DFT results

Q: What does HSE give for a neutral barium monovacancy (V_Ba) in BaIrP [P213] (48-atom supercell, referenced to the pure elements) (remark: doubtful: it includes the strain energy of another functional's geometry)?
A: The E_form is 3.72 eV.

Task: estimate the optB86b-vdW result for a neutral tin-on-platinum antisite defect (Sn_Pt) (8-fold site) in Pt2Ni3Sn4 [P3m1] (36-atom supercell, referenced to the pure elements) (remark: doubtful: it includes the strain energy of another functional's geometry).
Answer: E_form 1.76 eV

Q: What does HSE give for a neutral zinc-on-silver antisite defect (Zn_Ag) in Mg3Y3Ag2Zn [P31m] (27-atom supercell, referenced to the pure elements) (remark: doubtful: it includes the strain energy of another functional's geometry)?
A: The E_form is -0.08 eV.

Q: What does mBEEF give for a neutral gallium monovacancy (V_Ga) (12-fold site) in UCoGa5 [P4/mmm] (28-atom supercell, referenced to the pure elements) (remark: doubtful: it includes the strain energy of another functional's geometry)?
A: The E_form is 2.05 eV.

Task: estimate the GGA-PBEsol result for a neutral iron-on-molybdenum antisite defect (Fe_Mo) in KFeMo2O8 [P-3] (36-atom supercell, referenced to the pure elements) (remark: doubtful: two programs disagree under PBEsol).
Answer: E_form 4.86 eV

Q: What does r²SCAN give for a neutral indium-on-gallium antisite defect (In_Ga) in ordered In0.5Ga0.25Al0.25Sb [P-4m2] (32-atom supercell, referenced to the pure elements)?
A: The E_form is -0.06 eV.

Task: estimate the rev-vdW-DF2 result for a neutral barium monovacancy (V_Ba) (12-fold site) in Ba3Nb2S7 [I4/mmm] (24-atom supercell, referenced to the pure elements) (remark: doubtful: it includes the strain energy of another functional's geometry).
Answer: E_form 5.65 eV

Q: What does HSE give for a neutral aluminum monovacancy (V_Al) (site 1 of 2) in ordered YIn1.5Al1.5N4 [P-4] (32-atom supercell, referenced to the pure elements) (remark: doubtful: it includes the strain energy of another functional's geometry)?
A: The E_form is 9.36 eV.

Q: What does r2SCAN+D3(BJ) give for neutral interstitial phosphorus (P_i) in SbP [P-1] (36-atom simulation cell, Sb-rich chemical potentials) (remark: doubtful: it includes the strain energy of another functional's geometry)?
A: The E_form is 0.65 eV.

Task: estimate the HSE result for a neutral yttrium monovacancy (V_Y) in Y3PtPd2In3 [P31m] (27-atom supercell, referenced to the pure elements) (remark: doubtful: it includes the strain energy of another functional's geometry).
Answer: E_form 3.37 eV

Q: What does r2SCAN+SOC give for a neutral silicon monovacancy (V_Si) in Ta2RuCoSi2 [R-3m] (24-atom supercell, referenced to the pure elements) (remark: doubtful: it includes the strain energy of another functional's geometry)?
A: The E_form is 1.88 eV.

Task: estimate the PET-OMAD-S (machine-learned potential) result for neutral interstitial antimony (Sb_i) in ordered GaAs0.25Sb0.75 [Cm] (32-atom supercell, referenced to the pure elements).
Answer: E_form 2.66 eV

Q: What does r2SCAN+SOC give for neutral interstitial calcium (Ca_i) in Ca5Si2Bi [Fmmm] (32-atom supercell, referenced to the pure elements) (remark: doubtful: it includes the strain energy of another functional's geometry)?
A: The E_form is 2.88 eV.

Task: estimate the r²SCAN result for a neutral silicon monovacancy (V_Si) in Ti5Si [R32] (24-atom simulation cell, Ti-rich chemical potentials).
Answer: E_form 2.52 eV

Task: estimate the DFT-LDA result for a neutral tantalum monovacancy (V_Ta) in Zr4TaN4 [I4/m] (36-atom supercell, referenced to the pure elements) (remark: doubtful: it includes the strain energy of another functional's geometry).
Answer: E_form 2.84 eV

Task: estimate the GGA-PBEsol result for neutral interstitial lithium (Li_i) in TiBiAl2O6 [R3] (40-atom supercell, referenced to the pure elements).
Answer: E_form 0.78 eV